Simulation summary

With PBE0-D3(BJ), we obtain for gaseous Pt(CH3)3Cp a permanent electric dipole moment of 1.58 D, an E(HOMO) of -6.34 eV, a theoretical HOMO–LUMO energy gap of 6.05 eV, a vibrational energy at 0 K of 511.5 kJ/mol and a S°(298 K) of 459 J/(mol K).
With ωB97M-V without VV10//ωB97X-D3(BJ), we obtain for gaseous MoCl2(NMe2) (name: dichloro(dimethylamido)molybdenum) a total dipole moment of 4.57 D.
Calculations on the V + La system (two neutral atoms in free space) (lowest state found, a positive value means La is the positive end of the dipole) with scalar-relativistic r2SCAN yield a dipole moment μ at an interatomic distance of 1.3 Å of 1.06 D, a dipole moment μ at an interatomic distance of 1.4 Å of 1.02 D, a dipole moment μ at an interatomic distance of 1.5 Å of 0.83 D, a dipole moment μ at an interatomic distance of 1.6 Å of 0.81 D, a dipole moment μ at an interatomic distance of 1.8 Å of 1.41 D and a dipole moment μ at an interatomic distance of 2 Å of 3.99 D.
Calculations on gaseous Se(OH)(OEt) (name: ethoxo(hydroxo)selenium) with ωB97M-V without VV10//ωB97X-D3(BJ) yield a total dipole moment of 0.50 D.
With scalar-relativistic r2SCAN, we obtain for an isolated pair of neutral He and Ir atoms (lowest electronic state found, positive if the Ir end is positive) a dipole moment μ at an interatomic distance of 0.8 Å of 1.15 D, a dipole moment μ at an interatomic distance of 0.9 Å of 1.00 D, a dipole moment μ at an interatomic distance of 1 Å of 0.83 D, a dipole moment μ at an interatomic distance of 1.1 Å of 0.64 D, a dipole moment μ at an interatomic distance of 1.2 Å of 0.46 D and a dipole moment μ at an interatomic distance of 1.3 Å of 0.29 D.
With scalar-relativistic r2SCAN, we obtain for an isolated pair of neutral Co and I atoms (lowest electronic state found, positive if the I end is positive) a dipole moment μ at an interatomic distance of 2.2 Å of -3.64 D.
Calculations on the Xe + Bi system (two neutral atoms in free space) (lowest state found, a positive value means Bi is the positive end of the dipole) with scalar-relativistic r2SCAN yield a dipole moment μ at an interatomic distance of 1.5 Å of -3.29 D, a dipole moment μ at an interatomic distance of 1.6 Å of -3.47 D, a dipole moment μ at an interatomic distance of 1.8 Å of -3.61 D, a dipole moment μ at an interatomic distance of 2 Å of -3.54 D, a dipole moment μ at an interatomic distance of 2.2 Å of -3.36 D and a dipole moment μ at an interatomic distance of 2.4 Å of -3.12 D.
With scalar-relativistic r2SCAN, we obtain for the Ga + Br system (two neutral atoms in free space) (lowest state found, a positive value means Br is the positive end of the dipole) a dipole moment μ at an interatomic distance of 2 Å of 0.05 D.
With ωB97M-V without VV10//ωB97X-D3(BJ), we obtain for gaseous (SiF3)2O (name: hexafluorodisiloxane) a total dipole moment of 0.23 D and a static isotropic electronic polarizability α_iso of 6.64 Å^3.
With PBE0-D3(BJ), we obtain for gaseous [GaH2(vinyl)]2 a permanent dipole moment of 0.01 D, an orbital energy of the HOMO of -7.81 eV, a theoretical HOMO-LUMO energy gap of 6.57 eV, a zero-point vibrational correction of 298.4 kJ/mol, a S°(298 K) of 415 J/(mol K) and a wavenumber of the strongest IR-active mode in the harmonic approximation of 1324 1/cm.
Calculations on gaseous AsMe with PBE0-D3(BJ) yield a permanent dipole moment of 1.08 D, an orbital energy of the HOMO of -6.33 eV, a theoretical HOMO-LUMO energy gap of 4.00 eV, a zero-point vibrational correction of 93.2 kJ/mol, a S°(298 K) of 256 J/(mol K) and a wavenumber of the strongest IR-active mode in the harmonic approximation of 587 1/cm.
Calculations on gaseous SbMe (name: methylantimony) with ωB97M-V without VV10//ωB97X-D3(BJ) yield a total dipole moment of 0.73 D.
With PBE0-D3(BJ), we obtain for gaseous [BMe2(OAc)]2 a permanent dipole moment of 1.44 D, an orbital energy of the HOMO of -7.54 eV, a theoretical HOMO-LUMO energy gap of 6.73 eV, a zero-point vibrational correction of 692.6 kJ/mol, a S°(298 K) of 545 J/(mol K) and a wavenumber of the strongest IR-active mode in the harmonic approximation of 1700 1/cm.
Calculations on the Se + Ru system (two neutral atoms in free space) (lowest state found, a positive value means Ru is the positive end of the dipole) with scalar-relativistic r2SCAN yield a dipole moment μ at an interatomic distance of 0.7 Å of -2.54 D, a dipole moment μ at an interatomic distance of 0.8 Å of -2.50 D, a dipole moment μ at an interatomic distance of 0.9 Å of -1.76 D, a dipole moment μ at an interatomic distance of 1 Å of -0.34 D, a dipole moment μ at an interatomic distance of 1.1 Å of -1.92 D and a dipole moment μ at an interatomic distance of 1.2 Å of -1.15 D.
With scalar-relativistic r2SCAN, we obtain for the Mn + Hf system (two neutral atoms in free space) (lowest state found, a positive value means Hf is the positive end of the dipole) a dipole moment μ at an interatomic distance of 0.3 Å of -0.07 D, a dipole moment μ at an interatomic distance of 0.35 Å of 0.82 D, a dipole moment μ at an interatomic distance of 0.4 Å of 0.50 D, a dipole moment μ at an interatomic distance of 0.45 Å of -2.47 D, a dipole moment μ at an interatomic distance of 0.5 Å of 0.47 D and a dipole moment μ at an interatomic distance of 0.6 Å of 1.70 D.
With PBE0-D3(BJ), we obtain for gaseous Cr(tfac)3 (tfac: trifluoroacetylacetonato) a permanent dipole moment of 3.74 D, an orbital energy of the HOMO of -7.15 eV, a theoretical HOMO-LUMO energy gap of 4.51 eV, a zero-point vibrational correction of 717.1 kJ/mol, a S°(298 K) of 839 J/(mol K) and a wavenumber of the strongest IR-active mode in the harmonic approximation of 1672 1/cm.
With ωB97M-V without VV10//ωB97X-D3(BJ), we obtain for gaseous B(GeH3)Cl2 (name: dichloro(germyl)borane) a total dipole moment of 0.35 D.
With scalar-relativistic r2SCAN, we obtain for an isolated pair of neutral He and Ru atoms (lowest electronic state found, positive if the Ru end is positive) a dipole moment μ at an interatomic distance of 0.07 Å of -0.79 D, a dipole moment μ at an interatomic distance of 0.1 Å of -1.16 D, a dipole moment μ at an interatomic distance of 0.125 Å of 0.54 D, a dipole moment μ at an interatomic distance of 0.15 Å of 0.56 D, a dipole moment μ at an interatomic distance of 0.2 Å of -0.67 D and a dipole moment μ at an interatomic distance of 0.25 Å of 0.63 D.
With ωB97M-V without VV10//ωB97X-D3(BJ), we obtain for gaseous Fe(PF3)3 (name: tris(trifluorophosphine)iron) a total dipole moment of 3.28 D.
With rev-vdW-DF2, we obtain for gaseous Al2(C12H27O4Si)2(Me)4 (C12H27O4Si has SMILES CC(C)(C)O[Si]([O-])(OC(C)(C)C)OC(C)(C)C) (from the crystal with space group Pnn2, 2 formula units per primitive cell) a total dipole moment of 1.81 D, a ⟨Al–O⟩ of 1.888 Å and a ⟨Al–C⟩ of 1.969 Å.
Calculations on gaseous Ru(C5H5)(CO)2I (from the crystal with space group P21/c, 4 formula units per primitive cell, an ordered model of a disordered crystal) with rev-vdW-DF2 yield a total dipole moment of 5.96 D, a lowest harmonic frequency ω_min of 26 1/cm, a ⟨Ru–I⟩ of 2.712 Å and a ⟨Ru–C⟩ of 2.148 Å.
With PBE0-D3(BJ), we obtain for gaseous BBr3(NHMe2) a permanent dipole moment of 6.40 D, an orbital energy of the HOMO of -7.28 eV, a theoretical HOMO-LUMO energy gap of 6.59 eV, a zero-point vibrational correction of 272.5 kJ/mol, a S°(298 K) of 420 J/(mol K) and a wavenumber of the strongest IR-active mode in the harmonic approximation of 705 1/cm.
With scalar-relativistic r2SCAN, we obtain for the Cr + Au system (two neutral atoms in free space) (lowest state found, a positive value means Au is the positive end of the dipole) a dipole moment μ at an interatomic distance of 0.3 Å of -1.02 D, a dipole moment μ at an interatomic distance of 0.35 Å of 0.65 D, a dipole moment μ at an interatomic distance of 0.4 Å of 1.79 D, a dipole moment μ at an interatomic distance of 0.45 Å of 2.36 D, a dipole moment μ at an interatomic distance of 0.5 Å of 2.79 D and a dipole moment μ at an interatomic distance of 0.6 Å of -2.54 D.
With scalar-relativistic r2SCAN, we obtain for an isolated pair of neutral Cd and Os atoms (lowest electronic state found, positive if the Os end is positive) a dipole moment μ at an interatomic distance of 0.4 Å of -0.02 D, a dipole moment μ at an interatomic distance of 0.45 Å of 1.62 D, a dipole moment μ at an interatomic distance of 0.5 Å of 1.14 D, a dipole moment μ at an interatomic distance of 0.6 Å of 1.16 D, a dipole moment μ at an interatomic distance of 0.7 Å of 2.83 D and a dipole moment μ at an interatomic distance of 0.8 Å of 1.38 D.